DFT results

With GGA-PBEsol, we obtain for Rb₂SnH₅F [I4mm] an elastic stiffness coefficient c33 of 22.10 GPa, an elastic stiffness coefficient c44 of 7.44 GPa, an isotropic Poisson ratio (VRH) of 0.302, a longitudinal wave velocity of the polycrystalline aggregate of 2.679 km s⁻¹, a v_t (polycrystal) of 1.428 km s⁻¹ and a Debye temperature from elastic wave velocities of 185.1 K.